Simulation summary

MgO (Fm-3m), Bi on Mg's site, charge +3 by DFT-PBEsol -> diagonal element of the isotropic on-site force-constant matrix of Bi 36.6 eV/Å²